First-principles data

AlIn₄SbAs₄ [I4̄, No. 82] / hybrid DFT (HSE06) / formation energy -0.36 eV atom⁻¹
RuBiS [Pc, No. 7] / DFT (r2SCAN) / formation energy -0.28 eV atom⁻¹
Zn₈Pd₂₄CoY₆Ba₆ [Pm3̄m, No. 221] / DFT (r2SCAN) / formation energy -0.68 eV atom⁻¹
Mg₂₄PN₁₅ [C2, No. 5] / r2SCANh / formation energy -0.88 eV atom⁻¹
SmSn2O3Cl [P4/nmm] / r2SCAN+rVV10 / formation energy -2.30 eV atom⁻¹
W₂Ta₆TlSi₈N₂₀ [P6̄m2, No. 187] / DFT (PBEsol) / formation energy -1.14 eV atom⁻¹
PbPt₂₄Ni₆Er [P4/mmm, No. 123] / DFT (r2SCAN) / formation energy -0.20 eV atom⁻¹
Bi₂Ba₄O [I4mm, No. 107] / DFT (r2SCAN) / formation energy -1.71 eV atom⁻¹
Nb₈LiO₁₀ [Pmmm, No. 47] / DFT (r2SCAN) / formation energy -2.33 eV atom⁻¹
Ba₂B₂O₅ [P1̄, No. 2] / DFT (PBEsol) / formation energy -2.81 eV atom⁻¹
Sn₂IrLi [Fm3̄m, No. 225] / optB86b-vdW / formation energy -0.28 eV atom⁻¹
Mg₁₄ScY [F4̄3m, No. 216] / DFT (r2SCAN) / formation energy 0.00 eV atom⁻¹
β-InSe [P63/mmc] / rev-vdW-DF2 / formation energy -0.49 eV atom⁻¹ [expt.: InSe (rhombohedral, R3m): formation enthalpy = -118 kJ/mol (298 K)]
Pt₂SrBaO₆ [P2₁/c, No. 14] / DFT (r2SCAN) / formation energy -1.72 eV atom⁻¹
Co₂Ca₃O₆ [R3̄c, No. 167] / DFT (r2SCAN) / formation energy -2.37 eV atom⁻¹
Al₄Mg₅Na₂P₈ [P1, No. 1] / DFT (r2SCAN) / formation energy -0.72 eV atom⁻¹